Simulation summary

Li2CuFeRh4O9 in Cm by r2SCAN+U → gain of the lowest order found, collinear or not, over the try's own 0.0 meV per magnetic atom, gain of a non-collinear order with the crystal held 0.0 meV per magnetic atom, gain of a non-collinear order over the lowest collinear one 0.0 meV per magnetic atom, gain of a non-coplanar order over the lowest flat or collinear one 0.0 meV per magnetic atom, lead of the lowest order, collinear or not, over parallel spins 27 meV per magnetic atom, magnetisation with spins free to turn 0.00 T